Calculated properties

When the Na(Mg)–Na(Mg) pair in magnesium oxide (charge 0, spin 1, about D2h symmetry, nucleus: Mg with 6 O at 2.07 to 2.20 Å, 4.5 Å from the atom with the most spin, mean of 4 alike) is calculated with r²SCAN on HSE06 geometries (remark: HSE06, which gave the structure, may spread the hole too far; the isotropic part lacks core polarization), the isotropic part of the ²⁵Mg hyperfine tensor is 0.55 MHz and the ²⁵Mg axial hyperfine parameter b (A∥ = a + 2b) is -0.10 MHz.